Simulation summary

[PET-MAD-S 1.6 (machine-learned potential)] PbK₂Br₄ (C2/m): ΔE_f = -1.7 eV/atom
[hybrid DFT (HSE06)] CuNaI₆ (P-1), same cell size and shape as NaAuI₆: calculated E_gap = 0.9 eV
[DFT (LDA)] Ir₂ZrSi₂ (I4/mmm): density of states within about 0.2 eV of the Fermi energy = 0.343 states/eV per atom
[DFT (r2SCAN)] HgPb₃S₄ (P4/mmm): calculated E_gap = 0.0 eV
[HSEsol] NaLiCa2Cl6 (R3): calculated smallest valence-to-conduction band gap at the same k-point = 6.846 eV
[MACE-MPA-0 (machine-learned potential)] NiVSrAs₂ (I-4m2): volume per atom = 20 Å³ per atom
[GFN1-xTB (tight binding)] ordered Ge₀.₇₅Si₀.₂₅C (Pm) (remark: doubtful: it relaxed to a cell whose proportions differ from the given one's by over 8%): density of states within about 0.2 eV of the Fermi energy = 0.243 states/eV per atom
[PBEsol+SOC] CoSc₂Mg₂ (I4/mmm), under an applied pressure of 4 GPa: maximum absolute local orbital moment = 0.031 μ_B